compound	case	functional	remark	result	lab value
Dy0.6Ga0.4O1.5/Si interface	-	r2SCAN with hybrid band edges	a learned potential made the glass; this method failed its lab check; 4f levels left out	ΔE_c (insulator minus the semiconductor) 1.11 eV; ΔE_v (barrier for holes from the semiconductor into the insulator) 3.107 eV	-
N_C at the TiC(111)/4H-SiC(0001) interface	sheet concentration of 3.05×10¹⁴ atoms/cm²	DFT (r2SCAN)	the cell has a built-in field; a lone dopant may differ; an idealized interface; this method failed its lab check on Si and Ge	electron injection barrier at the contact 1.08 eV; p-type SBH 1.52 eV	-
Rh(001)/SrHfO3(001) stack	-	r2SCAN+rVV10 with HSE06 band edges	-	barrier height Φ_Bn 2.34 eV	-
Zr3Si(110) [P42/n]/Gd2O3(110) [Ia-3]	-	r2SCAN+rVV10 with HSE06 band edges	this method failed a lab check: a barrier's change between two metals on one substrate; 4f levels left out	barrier height Φ_Bn 1.25 eV; barrier height Φ_Bp 4.14 eV	-
MgIr2 contact on AlGaN2(0001)	-	r2SCAN with HSE06 band edges	this method failed its lab check	barrier height Φ_Bn 2.05 eV; barrier height Φ_Bp 2.14 eV	-
1L Sb2Te3 in contact with AuIn2(111)	-	r2SCAN+rVV10 with HSE06 band edges	this method failed a lab check: a barrier's change between two contacts, against spectra	barrier height Φ_Bn -0.21 eV; barrier height Φ_Bp 0.944 eV	-
Cu6Sn5(100) [C2/c]/ZrO2(110) [Fm-3m]	-	r2SCAN+rVV10 with HSE06 band edges	this method failed a lab check: a barrier's change between two metals on one substrate	barrier height Φ_Bn 1.36 eV; barrier height Φ_Bp 3.63 eV	-
Ir(100) [Fm-3m]/CaSe(100) [Fm-3m]	-	r2SCAN+rVV10 with HSE06 band edges	this method failed a lab check: a barrier's change between two metals on one substrate	barrier height Φ_Bn 0.90 eV; barrier height Φ_Bp 1.95 eV	-
MoP on GaN(0001)	-	r2SCAN with HSE06 band edges	this method failed its lab check	barrier height Φ_Bn 0.92 eV; barrier height Φ_Bp 2.24 eV	-
NiP contact on InGaP2(001)	-	r2SCAN with HSE06 band edges	this method failed its lab check	barrier height Φ_Bn 0.98 eV; barrier height Φ_Bp 0.75 eV	-
MgEr contact on AlN(0001)	-	r2SCAN with HSE06 band edges	this method failed its lab check; 4f levels left out	barrier height Φ_Bn 3.03 eV; barrier height Φ_Bp 2.58 eV	-
YSi2(10-10) [P6/mmm]/Cu2ZnSnSe4(100) [I-4]	-	r2SCAN+rVV10 with HSE06 band edges	this method failed a lab check: a barrier's change between two metals on one substrate	barrier height Φ_Bn 0.14 eV; barrier height Φ_Bp 0.62 eV	-
Hf5Ge3 contact on AlN(0001)	-	r2SCAN with HSE06 band edges	this method failed its lab check	barrier height Φ_Bn 1.86 eV; barrier height Φ_Bp 3.75 eV	-
Zr2Pd on c-BN(110)	-	r2SCAN with HSE06 band edges	this method failed its lab check	barrier height Φ_Bn 3.05 eV; barrier height Φ_Bp 2.73 eV	-
C49-TiSi2 contact on GaAs(110)	-	r2SCAN with HSE06 band edges	this method failed a lab check: a barrier's change between two contacts on one III–V crystal; this method failed a lab check: a barrier's change between two nitrides or other such compounds on Si or Ge	barrier height Φ_Bn 0.37 eV; barrier height Φ_Bp 0.85 eV	-
Ru2B3 contact on H-terminated diamond(001)	-	r2SCAN with HSE06 band edges	this method failed its lab check	barrier height Φ_Bn 3.05 eV; barrier height Φ_Bp 2.24 eV	-
amorphous Hf0.9Mg0.1O1.38N0.35 on SiGe	-	r2SCAN with hybrid band edges	a learned potential made the glass; this method failed its lab check	ΔE_c (insulator minus the semiconductor) 1.628 eV; ΔE_v (barrier for holes from the semiconductor into the insulator) 2.249 eV	-
TaIr3 contact on InAlAs2(110)	-	r2SCAN with HSE06 band edges	this method failed its lab check	barrier height Φ_Bn 0.48 eV; barrier height Φ_Bp 0.88 eV	-
Rh(111)/Ca-ended CaSnO3(010) stack	-	r2SCAN+rVV10 with HSE06 band edges	-	barrier height Φ_Bn 0.81 eV	-
Ag3Sn contact on 3C-SiC(001)	-	r2SCAN with HSE06 band edges	this method failed its lab check	barrier height Φ_Bn 0.13 eV; barrier height Φ_Bp 2.09 eV	-
Fd-3m PrMg2(100) on P-4m2 Si3Ge(110) [diamond structure (100)]	-	r2SCAN+rVV10 with HSE06 band edges	this method failed a lab check: a barrier's change between two metals on one substrate; 4f levels left out	barrier height Φ_Bn 0.42 eV; barrier height Φ_Bp 0.41 eV	-
Zr2Ni on AlGaAs2(001)	-	r2SCAN with HSE06 band edges	this method failed its lab check	barrier height Φ_Bn 0.83 eV; barrier height Φ_Bp 0.91 eV	-
Rh2Sb contact on InP(001)	-	r2SCAN with HSE06 band edges	this method failed its lab check	barrier height Φ_Bn 0.26 eV; barrier height Φ_Bp 1.08 eV	-
NiSi contact on Si(111), with segregated La	-	r2SCAN with HSE06 band edges	this method failed its lab check	barrier height Φ_Bn 0.29 eV; barrier height Φ_Bp 0.83 eV	-
Ru contact on ZnO(000-1)	-	r2SCAN with HSE06 band edges	this method failed its lab check	barrier height Φ_Bn 0.55 eV; barrier height Φ_Bp 1.95 eV	Ru on ZnO: Schottky barrier for electrons = 0.76 eV (epitaxial MBE film on sapphire)
amorphous Sc0.7Al0.3O1.5 on SiGe3	-	r2SCAN with hybrid band edges	a learned potential made the glass; this method failed its lab check	ΔE_c (insulator minus the semiconductor) 2.578 eV; ΔE_v (barrier for holes from the semiconductor into the insulator) 2.902 eV	-
AlN0.27O1.09/1L MoSe2 interface	-	r2SCAN with hybrid band edges	a learned potential made the glass; this method failed its lab check	ΔE_c (insulator minus the semiconductor) 1.504 eV; ΔE_v (barrier for holes from the semiconductor into the insulator) 2.623 eV	-
W in place of Ni at the interface of NiSi2(110) on Si(110)	1.59×10¹⁴ per cm²	DFT (r2SCAN)	another sort of site lies lower; a nearly equal site gives another shift; an idealized interface; this method failed its lab check	electron injection barrier at the contact 0.33 eV; p-type SBH 0.45 eV	-
WSi2(001) [I4/mmm]/Ca4Al6O13(100) [I-43m]	-	r2SCAN+rVV10 with HSE06 band edges	this method failed a lab check: a barrier's change between two metals on one substrate	barrier height Φ_Bn 3.33 eV; barrier height Φ_Bp 2.26 eV	-
C2/m TiO(001) on R-3c InF3(01-12)	-	r2SCAN+rVV10 with HSE06 band edges	this method failed a lab check: a barrier's change between two metals on one substrate	barrier height Φ_Bn -0.16 eV; barrier height Φ_Bp 6.60 eV	-
Co2Si on Si(001), with segregated Ti	-	r2SCAN with HSE06 band edges	this method failed its lab check	barrier height Φ_Bn 0.44 eV; barrier height Φ_Bp 0.68 eV	-
NbGe2 contact on GaN(0001)	-	r2SCAN with HSE06 band edges	this method failed its lab check	barrier height Φ_Bn 1.21 eV; barrier height Φ_Bp 1.94 eV	-